Calculated properties

formula	system	functional	remark	mean length of the As atom's bonds to the host (in the top atomic layer (a covered site)) [Å]	mean length of the As atom's bonds to the host (in the top atomic layer (a threefold site)) [Å]	mean length of the As atom's bonds to the host (in the third atomic layer) [Å]	mean length of the As atom's bonds to the host (in the fifth atomic layer) [Å]
AlN(0001̄) covered with H	neutral As atom on N's site, H on three top atoms in four, 1.00 nm² cell	r2SCAN+rVV10	includes a rearrangement of the surface	2.49	2.38	2.27	2.27